First-principles data

compound, case, theory, remark, "E_b (positive if bound) vs. interstitial H 6.0 Å into amorphous InGaZnO4, E_F at the conduction band minimum of amorphous InGaZnO4 [eV]"
O-site N with added H close to the a-SiO2/a-InGaZnO4 interface, "1.3 Å deep in a-InGaZnO4, measured from interface 1", HSE06, one site in one model; not checked against measurements, 1.32